Computed values

Compound & Space group & Case & Functional & E$_{surf}$ [J/m^2] \\
\hline
Os$_{3}$ReHf$_{4}$(110) surface & Im-3m & - & DFT-r2SCAN & 2.92 \\
Ni3V2O8 & P4332 & (210) surface & DFT-r2SCAN & 1.18 \\